First-principles data

crystal  space group  theory  wavelength of the reflectance dip [nm]  reflectance at the dip minimum [%]
trigonal PdPtAl3  P3m1, trigonal  r2SCAN  400  38
orthorhombic LaGa2Al4  Cmmm, orthorhombic  r2SCAN  410  65
orthorhombic Li2Ca3N6  Pmma, orthorhombic  r2SCAN  470  30
tetragonal Y2MgZn2  P4/mbm, tetragonal  r2SCAN  720  51
orthorhombic Ti3FeRh2  Cmmm, orthorhombic  r2SCAN  470  47
rhombohedral RbYbS2  R-3m, rhombohedral  r2SCAN+rVV10  620  12
hexagonal platinum silicide  P6_3/mmc, hexagonal  r2SCAN  630  46
Ca3Al5  P63/mmc  r2SCAN  660  54
tetragonal Sr2Ni3PdAs4  P-4m2, tetragonal  r2SCAN  440  25
tetragonal Ba2CuGa4Ge3  P-4m2, tetragonal  r2SCAN  570  53
orthorhombic BaPt3As  Cmcm, orthorhombic  r2SCAN  610  46
ZrNiRhAl  F-43m  r2SCAN  530  40
hexagonal Ba2Ag3Sn6  P-62m, hexagonal  r2SCAN  510  57
tetragonal TiCoPd2  P4/mmm, tetragonal  r2SCAN  400  58
HfZrSbP  P63mc  r2SCAN  450  42
cubic Mn9Co7  Pm-3m, cubic  r2SCAN  650  48
tetragonal YAu2Si2  I4/mmm, tetragonal  r2SCAN  650  47
Np3Se4  I-43d  r2SCAN  490  24
YNi2Al5  I4/mmm  r2SCAN  520  44
cubic Y2RuIr  Fm-3m, cubic  r2SCAN  430  33
cubic Ca4Pt7Ge6  Im-3m, cubic  r2SCAN  660  53
La3IrAu2  C2/m  r2SCAN  490  22
orthorhombic Mg2Ag3Sn2  Immm, orthorhombic  r2SCAN  570  55
trigonal SrCaZn2Ga2  P-3m1, trigonal  r2SCAN  410  42